{"formula": "cubic ScAgZn2 (1 1 0)", "sg": "Fm-3m, No. 225", "case": "9.0 Å thin film", "xc": "DFT-PBEsol", "work function Φ [eV]": 4.04}
{"formula": "Ni3Sn2", "sg": "R-3m", "case": "(10-11) surface, 4.4 Å film", "xc": "hybrid DFT (HSE06)", "work function Φ [eV]": 4.47}